Computed values

rutile O2Sn, Sn monovacancy, charge -2, spin 1, about Ci symmetry, nucleus: Sn with 6 O at 2.06 to 2.08 Å, 3.57 Å from the atom with the most spin, mean of 2 alike by r2SCAN on HSE06 geometries (remark: this charge is never the stable one; the isotropic part lacks core polarization) => isotropic ¹¹⁹Sn hyperfine coupling a 17.6 MHz, axial ¹¹⁹Sn hyperfine coupling b (A∥ = a + 2b) -0.50 MHz